{"compound": "CuAl2", "space_group": "I4/mcm", "system": "free-standing 0.5 nm thick (100) film, 5 atomic layers, both faces Al-terminated and cut 1.09 Å above the next Al layer, 300 K, current along [001], by projection on atomic spheres", "method": "r2SCAN meta-GGA", "fraction of the ballistic conductance carried by layer 1 from the top (Al) [%]": 17.5, "fraction of the ballistic conductance carried by layer 2 from the top (Al) [%]": 15.5, "fraction of the ballistic conductance carried by layer 3 from the top (Cu) [%]": 34.0}
{"compound": "CoSi", "space_group": "P2_13", "system": "free-standing (111) slab, 0.51 nm thick,, 8 atomic layers, unlike faces with the top one Co-terminated and cut 0.71 Å above the next Si layer, 300 K, current along [10-1], by projection on atomic spheres", "method": "r2SCAN meta-GGA", "remark": "a lower magnetic state may have been missed; magnetic here, unlike the bulk, perhaps spuriously; functionals differ widely on its moments", "fraction of the ballistic conductance carried by layer 1 from the top (Co) [%]": 23.7, "fraction of the ballistic conductance carried by layer 2 from the top (Si) [%]": 5.7, "fraction of the ballistic conductance carried by layer 3 from the top (Co) [%]": 20.4, "fraction of the ballistic conductance carried by layer 4 from the top (Si) [%]": 1.4, "fraction of the ballistic conductance carried by layer 5 from the top (Co) [%]": 7.9, "fraction of the ballistic conductance carried by layer 6 from the top (Si) [%]": 4.3}
{"compound": "TiSi2", "space_group": "Fddd", "system": "free-standing (010) slab, 1.85 nm thick,, with a the shortest axis and c the longest, 27 atomic layers, both faces Si-terminated and cut 0.72 Å above the next Ti layer, 300 K, current along [100], by projection on atomic spheres", "method": "r2SCAN meta-GGA", "fraction of the ballistic conductance carried by layer 19 from the top (Si) [%]": 0.9, "fraction of the ballistic conductance carried by layer 20 from the top (Ti) [%]": 8.3, "fraction of the ballistic conductance carried by layer 21 from the top (Si) [%]": 1.0, "fraction of the ballistic conductance carried by layer 22 from the top (Si) [%]": 0.9, "fraction of the ballistic conductance carried by layer 23 from the top (Ti) [%]": 8.1, "fraction of the ballistic conductance carried by layer 24 from the top (Si) [%]": 0.9}
{"compound": "CoAl", "space_group": "Pm-3m", "system": "free-standing (110) slab, 1.2 nm thick,, 6 atomic layers, with 8.9 O atoms/nm² adsorbed in an ordered layer on the top face, 300 K, current along [001], by projection on atomic spheres", "method": "DFT (PBEsol)", "fraction of the ballistic conductance carried by the adsorbed O atoms [%]": 3.6, "proportion of the total ballistic conductance G_bal on the Al and Co atoms of plane 1 from the top [%]": 26.5, "proportion of the total ballistic conductance G_bal on the Al and Co atoms of plane 2 from the top [%]": 17.4, "proportion of the total ballistic conductance G_bal on the Al and Co atoms of plane 3 from the top [%]": 9.3, "proportion of the total ballistic conductance G_bal on the Al and Co atoms of plane 4 from the top [%]": 9.0, "proportion of the total ballistic conductance G_bal on the Al and Co atoms of plane 5 from the top [%]": 12.0}
{"compound": "MoP", "space_group": "P-6m2", "system": "free-standing 1.11 nm thick (0001) film, 7 atomic layers, both faces Mo-terminated, with 5.5 F atoms/nm² adsorbed in an ordered layer on the top face, 300 K, current along [11-20], by projection on atomic spheres", "method": "r2SCAN meta-GGA", "remark": "magnetic here, unlike the bulk, perhaps spuriously; functionals differ widely on its moments", "fraction of the ballistic conductance carried by the adsorbed F atoms [%]": 0.8, "fraction of the ballistic conductance carried by layer 1 from the top (Mo) [%]": 28.7, "fraction of the ballistic conductance carried by layer 2 from the top (P) [%]": 0.9, "fraction of the ballistic conductance carried by layer 3 from the top (Mo) [%]": 21.7, "fraction of the ballistic conductance carried by layer 4 from the top (P) [%]": 0.9, "fraction of the ballistic conductance carried by layer 5 from the top (Mo) [%]": 23.5}
{"compound": "Al3Sc", "space_group": "Pm-3m", "system": "free-standing 1.18 nm thick (111) film, 5 atomic layers, with 3.5 F atoms/nm² adsorbed in an ordered layer on the top face, 300 K, current along [10-1], by projection on atomic spheres", "method": "r2SCAN meta-GGA", "fraction of the ballistic conductance carried by the adsorbed F atoms [%]": 1.2, "proportion of the total ballistic conductance G_bal on the Al and Sc atoms of plane 1 from the top [%]": 21.5, "proportion of the total ballistic conductance G_bal on the Al and Sc atoms of plane 2 from the top [%]": 18.8, "proportion of the total ballistic conductance G_bal on the Al and Sc atoms of plane 3 from the top [%]": 16.2, "proportion of the total ballistic conductance G_bal on the Al and Sc atoms of plane 4 from the top [%]": 20.1, "proportion of the total ballistic conductance G_bal on the Al and Sc atoms of plane 5 from the top [%]": 22.3}
{"compound": "PtAl", "space_group": "P213", "system": "free-standing 1.71 nm thick (100) film, 14 atomic layers, both faces Al/Pt-terminated and cut 0.92 Å above the next Al/Pt layer, 300 K, current along the less conductive in-plane <100> axis, by projection on atomic spheres", "method": "r2SCAN meta-GGA", "proportion of the total ballistic conductance G_bal on the Al and Pt atoms of plane 7 from the top [%]": 4.4, "proportion of the total ballistic conductance G_bal on the Al and Pt atoms of plane 8 from the top [%]": 4.6, "proportion of the total ballistic conductance G_bal on the Al and Pt atoms of plane 9 from the top [%]": 5.4, "proportion of the total ballistic conductance G_bal on the Al and Pt atoms of plane 10 from the top [%]": 6.1, "proportion of the total ballistic conductance G_bal on the Al and Pt atoms of plane 11 from the top [%]": 8.1, "proportion of the total ballistic conductance G_bal on the Al and Pt atoms of plane 12 from the top [%]": 7.2}
{"compound": "IrSi", "space_group": "Pnma", "system": "free-standing 0.83 nm thick (100) film, 9 atomic layers, both faces Si-terminated and cut 1.00 Å above the next Ir layer, 300 K, current along [010], by projection on atomic spheres", "method": "r2SCAN meta-GGA", "fraction of the ballistic conductance carried by layer 1 from the top (Si) [%]": 2.1, "fraction of the ballistic conductance carried by layer 2 from the top (Ir) [%]": 30.5, "fraction of the ballistic conductance carried by layer 3 from the top (Si) [%]": 1.1, "fraction of the ballistic conductance carried by layer 4 from the top (Si) [%]": 1.3, "fraction of the ballistic conductance carried by layer 5 from the top (Ir) [%]": 30.0}
{"compound": "CoSi2", "space_group": "Fm-3m", "system": "free-standing (111) slab, 0.61 nm thick,, 6 atomic layers, both faces Si-terminated and cut 0.77 Å above the next Co layer, with 8.2 Cl atoms/nm² adsorbed in an ordered layer on the top face, 300 K, current along [10-1], by projection on atomic spheres", "method": "r2SCAN meta-GGA", "fraction of the ballistic conductance carried by the adsorbed Cl atoms [%]": 1.5, "fraction of the ballistic conductance carried by layer 1 from the top (Si) [%]": 4.9, "fraction of the ballistic conductance carried by layer 2 from the top (Co) [%]": 25.3, "fraction of the ballistic conductance carried by layer 3 from the top (Si) [%]": 3.8, "fraction of the ballistic conductance carried by layer 4 from the top (Si) [%]": 6.2, "fraction of the ballistic conductance carried by layer 5 from the top (Co) [%]": 49.8}
{"compound": "Os", "space_group": "P6_3/mmc", "system": "freestanding [0001]-oriented nanowire, 1.24 nm in diameter,, 37 atoms per repeat, 300 K, current along the wire, by projection on atomic spheres", "method": "r2SCAN meta-GGA", "remark": "magnetic here, unlike the bulk, perhaps spuriously; functionals differ widely on its moments; the k-mesh may miscount a channel", "relative contribution of under-coordinated atoms to the ballistic conductance [%]": 72.0}
{"compound": "NiSi", "space_group": "Pnma", "system": "free-standing (001) slab, 1.11 nm thick,, 16 atomic layers, both faces Si-terminated and cut 0.59 Å above the next Ni layer, 300 K, current along [010], by projection on atomic spheres", "method": "r2SCAN meta-GGA", "fraction of the ballistic conductance carried by layer 13 from the top (Si) [%]": 2.1, "fraction of the ballistic conductance carried by layer 14 from the top (Ni) [%]": 10.4, "fraction of the ballistic conductance carried by layer 15 from the top (Ni) [%]": 12.2, "fraction of the ballistic conductance carried by layer 16 from the top (Si) [%]": 4.9}
{"compound": "Cu", "space_group": "Fm-3m", "system": "free-standing (111) slab, 0.62 nm thick,, 3 atomic layers, with 9 N atoms/nm² adsorbed in an ordered layer on the top face, 300 K, current along [10-1], by projection on atomic spheres", "method": "r2SCAN meta-GGA", "remark": "the adsorbed layer is unstable against desorbing as molecules", "fraction of the ballistic conductance carried by the adsorbed N atoms [%]": 15.4, "proportion of the total ballistic conductance G_bal in atomic plane 1, counting from the top [%]": 27.6, "proportion of the total ballistic conductance G_bal in atomic plane 2, counting from the top [%]": 25.8, "proportion of the total ballistic conductance G_bal in atomic plane 3, counting from the top [%]": 31.2}
{"compound": "Au", "space_group": "Fm-3m", "system": "freestanding [100]-oriented nanowire, 1.56 nm in diameter,, 45 atoms per repeat, 300 K, current along the wire, by projection on atomic spheres", "method": "r2SCAN meta-GGA", "relative contribution of under-coordinated atoms to the ballistic conductance [%]": 52.0}
{"compound": "TaN", "space_group": "P-6m2", "system": "free-standing 1.07 nm diameter [0001] nanowire, 24 atoms per repeat, as Ta12N12, 300 K, current along the wire, by projection on atomic spheres", "method": "r2SCAN meta-GGA", "remark": "magnetic here, unlike the bulk, perhaps spuriously; functionals differ widely on its moments", "relative contribution of under-coordinated atoms to the ballistic conductance [%]": 73.0}
{"compound": "Mo", "space_group": "Im-3m", "system": "free-standing (110) slab, 1.12 nm thick,, 5 atomic layers, with 7.1 H atoms/nm² adsorbed in an ordered layer on the top face, 300 K, current along [1-1-1], by projection on atomic spheres", "method": "r2SCAN meta-GGA", "fraction of the ballistic conductance carried by the adsorbed H atoms [%]": 0.2, "proportion of the total ballistic conductance G_bal in atomic plane 1, counting from the top [%]": 27.5, "proportion of the total ballistic conductance G_bal in atomic plane 2, counting from the top [%]": 14.3, "proportion of the total ballistic conductance G_bal in atomic plane 3, counting from the top [%]": 15.9, "proportion of the total ballistic conductance G_bal in atomic plane 4, counting from the top [%]": 13.9, "proportion of the total ballistic conductance G_bal in atomic plane 5, counting from the top [%]": 28.3}
{"compound": "Mo3Si", "space_group": "Pm-3n", "system": "free-standing (100) slab, 0.67 nm thick,, 5 atomic layers, both faces Mo/Si-terminated, 300 K, current along the more conductive in-plane <100> axis, by projection on atomic spheres", "method": "r2SCAN meta-GGA", "proportion of the total ballistic conductance G_bal on the Mo and Si atoms of plane 1 from the top [%]": 29.2, "fraction of the ballistic conductance carried by layer 2 from the top (Mo) [%]": 11.2, "proportion of the total ballistic conductance G_bal on the Mo and Si atoms of plane 3 from the top [%]": 19.2}
{"compound": "NbAs", "space_group": "I4_1md", "system": "free-standing (100) slab, 0.69 nm thick,, 4 atomic layers, 300 K, current along [010], by projection on atomic spheres", "method": "r2SCAN meta-GGA", "remark": "a slightly lower magnetic state may exist", "proportion of the total ballistic conductance G_bal on the Nb and As atoms of plane 1 from the top [%]": 30.0, "proportion of the total ballistic conductance G_bal on the Nb and As atoms of plane 2 from the top [%]": 19.9, "proportion of the total ballistic conductance G_bal on the Nb and As atoms of plane 3 from the top [%]": 20.0, "proportion of the total ballistic conductance G_bal on the Nb and As atoms of plane 4 from the top [%]": 30.1}
{"compound": "Al", "space_group": "Fm-3m", "system": "freestanding [100]-oriented nanowire, 1.51 nm in diameter,, 45 atoms per repeat, 300 K, current along the wire, by projection on atomic spheres", "method": "r2SCAN meta-GGA", "relative contribution of under-coordinated atoms to the ballistic conductance [%]": 57.0}
{"compound": "Nb", "space_group": "Im-3m", "system": "freestanding [100]-oriented nanowire, 1.32 nm in diameter,, 25 atoms per repeat, 300 K, current along the wire, by projection on atomic spheres", "method": "r2SCAN meta-GGA", "remark": "magnetic here, unlike the bulk, perhaps spuriously; functionals differ widely on its moments; the k-mesh may miscount a channel", "relative contribution of under-coordinated atoms to the ballistic conductance [%]": 73.0}
{"compound": "Ru", "space_group": "P6_3/mmc", "system": "freestanding [0001]-oriented nanowire, 0.99 nm in diameter,, 24 atoms per repeat, 300 K, current along the wire, by projection on atomic spheres", "method": "r2SCAN meta-GGA", "remark": "magnetic here, unlike the bulk, perhaps spuriously; functionals differ widely on its moments", "relative contribution of under-coordinated atoms to the ballistic conductance [%]": 80.0}
{"compound": "Ta", "space_group": "Im-3m", "system": "free-standing (111) slab, 1.81 nm thick,, 19 atomic layers, 300 K, current along [10-1], by projection on atomic spheres", "method": "r2SCAN meta-GGA", "remark": "magnetic here, unlike the bulk, perhaps spuriously; functionals differ widely on its moments", "proportion of the total ballistic conductance G_bal in atomic plane 1, counting from the top [%]": 4.5, "proportion of the total ballistic conductance G_bal in atomic plane 2, counting from the top [%]": 4.1, "proportion of the total ballistic conductance G_bal in atomic plane 3, counting from the top [%]": 3.4, "proportion of the total ballistic conductance G_bal in atomic plane 4, counting from the top [%]": 5.0, "proportion of the total ballistic conductance G_bal in atomic plane 5, counting from the top [%]": 5.0, "proportion of the total ballistic conductance G_bal in atomic plane 6, counting from the top [%]": 5.4}
{"compound": "NiAl", "space_group": "Pm-3m", "system": "free-standing (111) slab, 0.74 nm thick,, 9 atomic layers, both faces Al-terminated, with 7.1 O atoms/nm² adsorbed in an ordered layer on the top face, 300 K, current along [10-1], by projection on atomic spheres", "method": "r2SCAN meta-GGA", "fraction of the ballistic conductance carried by the adsorbed O atoms [%]": 2.7, "fraction of the ballistic conductance carried by layer 1 from the top (Al) [%]": 2.3, "fraction of the ballistic conductance carried by layer 2 from the top (Ni) [%]": 18.2, "fraction of the ballistic conductance carried by layer 3 from the top (Al) [%]": 1.7, "fraction of the ballistic conductance carried by layer 4 from the top (Ni) [%]": 22.0, "fraction of the ballistic conductance carried by layer 5 from the top (Al) [%]": 2.1}
{"compound": "Ir", "space_group": "Fm-3m", "system": "free-standing (110) slab, 0.68 nm thick,, 5 atomic layers, with 9.5 N atoms/nm² adsorbed in an ordered layer on the top face, 300 K, current along [1-10], by projection on atomic spheres", "method": "r2SCAN meta-GGA", "remark": "the adsorbed layer is unstable against desorbing as molecules", "fraction of the ballistic conductance carried by the adsorbed N atoms [%]": 1.9, "proportion of the total ballistic conductance G_bal in atomic plane 1, counting from the top [%]": 17.6, "proportion of the total ballistic conductance G_bal in atomic plane 2, counting from the top [%]": 19.2, "proportion of the total ballistic conductance G_bal in atomic plane 3, counting from the top [%]": 14.8, "proportion of the total ballistic conductance G_bal in atomic plane 4, counting from the top [%]": 22.3, "proportion of the total ballistic conductance G_bal in atomic plane 5, counting from the top [%]": 24.3}
{"compound": "RhAl", "space_group": "Pm-3m", "system": "freestanding [100]-oriented nanowire, 1.46 nm in diameter,, 38 atoms per repeat, as Al19Rh19, 300 K, current along the wire, by projection on atomic spheres", "method": "r2SCAN meta-GGA", "relative contribution of under-coordinated atoms to the ballistic conductance [%]": 72.0}
{"compound": "RuAl", "space_group": "Pm-3m", "system": "free-standing (110) slab, 2.95 nm thick,, 14 atomic layers, with 7.9 H atoms/nm² adsorbed in an ordered layer on the top face, 300 K, current along [001], by projection on atomic spheres", "method": "r2SCAN meta-GGA", "remark": "a slightly lower magnetic state may exist", "fraction of the ballistic conductance carried by the adsorbed H atoms [%]": 0.1, "proportion of the total ballistic conductance G_bal on the Al and Ru atoms of plane 1 from the top [%]": 5.6, "proportion of the total ballistic conductance G_bal on the Al and Ru atoms of plane 2 from the top [%]": 5.9, "proportion of the total ballistic conductance G_bal on the Al and Ru atoms of plane 3 from the top [%]": 7.2, "proportion of the total ballistic conductance G_bal on the Al and Ru atoms of plane 4 from the top [%]": 7.2, "proportion of the total ballistic conductance G_bal on the Al and Ru atoms of plane 5 from the top [%]": 7.5}
{"compound": "RhSi", "space_group": "P213", "system": "free-standing 1.15 nm diameter [100] nanowire, 38 atoms per repeat, as Rh19Si19, 300 K, current along the wire, by projection on atomic spheres", "method": "r2SCAN meta-GGA", "relative contribution of under-coordinated atoms to the ballistic conductance [%]": 68.0}
{"compound": "WC", "space_group": "P-6m2", "system": "free-standing (0001) slab, 2.98 nm thick,, 21 atomic layers, both faces W-terminated, 300 K, current along [11-20], by projection on atomic spheres", "method": "r2SCAN meta-GGA", "fraction of the ballistic conductance carried by layer 1 from the top (W) [%]": 16.8, "fraction of the ballistic conductance carried by layer 2 from the top (C) [%]": 1.9, "fraction of the ballistic conductance carried by layer 3 from the top (W) [%]": 6.8, "fraction of the ballistic conductance carried by layer 4 from the top (C) [%]": 0.9, "fraction of the ballistic conductance carried by layer 5 from the top (W) [%]": 5.9, "fraction of the ballistic conductance carried by layer 6 from the top (C) [%]": 0.8}
{"compound": "Co", "space_group": "P6_3/mmc", "system": "freestanding [0001]-oriented nanowire, 1.05 nm in diameter,, 33 atoms per repeat, 300 K, current along the wire, by projection on atomic spheres", "method": "DFT (PBEsol)", "remark": "a lower magnetic state may have been missed; the k-mesh may miscount a channel", "relative contribution of under-coordinated atoms to the ballistic conductance [%]": 69.0}
{"compound": "TiN", "space_group": "Fm-3m", "system": "free-standing 1.21 nm diameter [110] nanowire, 36 atoms per repeat, as Ti18N18, 300 K, current along the wire, by projection on atomic spheres", "method": "r2SCAN meta-GGA", "remark": "magnetic here, unlike the bulk, perhaps spuriously", "relative contribution of under-coordinated atoms to the ballistic conductance [%]": 64.0}